cubic KSbF6: theory against experiment

Density
- measured: 3.457 g/cm³ (cubic)
- calculated, r2SCAN+rVV10: 3.63 g/cm³
- calculated, r2SCAN: 3.49 g/cm³